r²SCAN+rVV10 run on orthorhombic Y3AlC3 [Pmma] finished: average Bader volume per Y atom = 16.0 Å3, average Bader volume per Al atom = 26.4 Å3, average Bader volume per C atom = 16.8 Å3
r²SCAN+rVV10 run on trigonal NaCaLaCl6 [P-31c] finished: average Bader volume per Na atom = 9.8 Å3, average Bader volume per Ca atom = 13.0 Å3, average Bader volume per La atom = 20.9 Å3, average Bader volume per Cl atom = 35.2 Å3
r²SCAN run on tetragonal NiPt12In3 [P4/mmm] finished: average Bader volume per Ni atom = 10.0 Å3, average Bader volume per Pt atom = 17.0 Å3, average Bader volume per In atom = 12.7 Å3
r²SCAN run on orthorhombic AgAu5Zn6 [Cmmm] finished: average Bader volume per Ag atom = 16.9 Å3, average Bader volume per Au atom = 20.2 Å3, average Bader volume per Zn atom = 11.6 Å3